Computed values

guanajuatite (Bi$_{2}$Se$_{3}$) by r²SCAN+D4 -> theoretical band gap 1.29 eV; vs lab value: Bi2Se3 (tetradymite, R-3m): band gap 0.27 eV (298 K)
Li$_{7}$Ni$_{2}$N$_{3}$ (space group P$\bar{3}$m1) by r²SCAN -> theoretical band gap 0.26 eV
HgCdS2 (space group P-4m2) by HSE -> theoretical band gap 1.23 eV
CdGaAlSnP4 (space group I-4) by HSE -> theoretical band gap 1.83 eV
Cu$_{2}$In$_{2}$O$_{5}$ (space group Pna2$_{1}$) by r²SCAN+U -> theoretical band gap 1.48 eV
Zr$_{2}$TiO$_{6}$ (space group P2/c) by r²SCAN -> theoretical band gap 3.54 eV
AgCuInGaS$_{4}$ (space group I$\bar{4}$) by HSE -> theoretical band gap 1.60 eV
WIrAl$_{3}$Si (space group Amm2) by r²SCAN -> theoretical band gap 0.00 eV
Sc$_{2}$Ge$_{2}$TeF$_{13}$ (space group P2$_{1}$/c) by HSE -> theoretical band gap 1.81 eV
AlPON$_{2}$ (space group C2/c) by HSE -> theoretical band gap 5.37 eV
HfMo$_{3}$O$_{6}$ (space group R$\bar{3}$) by r²SCAN -> theoretical band gap 0.41 eV
Cu$_{2}$BeO$_{4}$ (space group Fd$\bar{3}$m) by HSE -> theoretical band gap 1.75 eV
Ag3GaI4 (space group Cmcm) by r²SCAN+rVV10 -> theoretical band gap 0.47 eV
SrP$_{2}$Se$_{6}$ (space group P$\bar{1}$) by r²SCAN -> theoretical band gap 0.95 eV
SrZnNiO$_{3}$ (space group C2/m) by r²SCAN+U -> theoretical band gap 1.69 eV
NiCr$_{2}$ZrO$_{6}$ (space group R$\bar{3}$) by r²SCAN+U -> theoretical band gap 2.69 eV